With r²SCAN, we obtain for tetragonal Rh3 W1 (I4/mmm) an enthalpy of formation of -0.24 eV atom⁻¹.
With optB88-vdW, we obtain for BaBi2In2O7 (R32) (remark: doubtful: it includes the strain energy of another functional's geometry) an enthalpy of formation of -1.58 eV atom⁻¹.
With HSE06, we obtain for rhombohedral Ni1 Pd2 Sc4 Zn1 (R-3m) an enthalpy of formation of -0.74 eV atom⁻¹.
With HSE06, we obtain for monoclinic Ni3 Ru7 (C2/m) (remark: doubtful: it includes the strain energy of another functional's geometry) an enthalpy of formation of 0.27 eV atom⁻¹.
Calculations on tetragonal Ge1 In3 Mg4 (P4/mmm) with PBEsol yield an enthalpy of formation of -0.13 eV atom⁻¹.
Calculations on rhombohedral Ge1 Mo3 Nb3 Sn1 (R3) with optB86b-vdW yield an enthalpy of formation of -0.20 eV atom⁻¹.
Calculations on tetragonal Ni2 Re1 Rh5 (I4/mmm) with PBEsol yield an enthalpy of formation of -0.03 eV atom⁻¹.
Calculations on KNaSr2Cl6 (R3) with PET-OMAD-S (machine-learned potential) yield an enthalpy of formation of -2.26 eV atom⁻¹.